Simulation summary

r2SCAN gives MgAg3 (space group Imma) a formation energy of -0.11 eV/atom. r2SCAN gives NbTiSbO6 (space group P21/c) a formation energy of -2.57 eV/atom. r2SCAN gives SrAuGe (space group P-6m2) a formation energy of -0.75 eV/atom. r2SCAN+rVV10 predicts that ReIrAs2Te2 (space group P21) has a formation energy of -0.31 eV/atom. r2SCAN+rVV10 predicts that HfRuSi (space group P-62m) has a formation energy of -0.99 eV/atom. r2SCAN predicts that Pb4Cs4Cl3F9 (space group P4mm) has a formation energy of -2.47 eV/atom. r2SCAN predicts that MnWN2 (space group R3m) has a formation energy of -0.63 eV/atom. r2SCAN+D4 predicts that BiCdO2(IO3) (space group Aem2) has a formation energy of -0.76 eV/atom. r2SCAN+D4 gives LaSBr (space group P21/c) a formation energy of -2.46 eV/atom. r2SCAN predicts that Ru3CeC (space group Pm-3m) has a formation energy of -0.26 eV/atom. r2SCAN+rVV10 predicts that BiTl3Li (space group I4mm) has a formation energy of -0.13 eV/atom. HSE06 predicts that Al2BiYO6 (space group R3) has a formation energy of -2.74 eV/atom. r2SCAN gives Ce2MgNi2 (space group P4/mbm) a formation energy of -0.25 eV/atom. optB86b-vdW gives tellurobismuthite (Bi2Te3) a formation energy of -0.22 eV/atom. When it is measured, the formation enthalpy is -78.7 kJ/mol, or -0.163 eV/atom (hexagonal, 298 K). r2SCAN+rVV10 gives BiBTeO5 (space group P1) a formation energy of -1.62 eV/atom. r2SCAN predicts that Fe2LuB6 (space group Immm) has a formation energy of -0.43 eV/atom. r2SCAN+rVV10 predicts that Sn2SiS4 (space group C2/c) has a formation energy of -0.57 eV/atom. r2SCAN+rVV10 predicts that AgGeBSe4 (space group I-4) has a formation energy of -0.22 eV/atom. r2SCAN gives BePtSi (space group Pnma) a formation energy of -0.42 eV/atom. r2SCAN+rVV10 predicts that YTlTe2 (space group R3m) has a formation energy of -1.22 eV/atom. r2SCAN+rVV10 gives InScTe2 (space group R-3m) a formation energy of -0.99 eV/atom. r2SCAN+rVV10 gives KAsBr4 (space group Pnna) a formation energy of -0.95 eV/atom. r2SCAN+rVV10 gives CuCaSbF (space group P4/nmm) a formation energy of -1.86 eV/atom. r2SCAN+rVV10 gives PdSr2K2 (space group P-3m1) a formation energy of -0.21 eV/atom.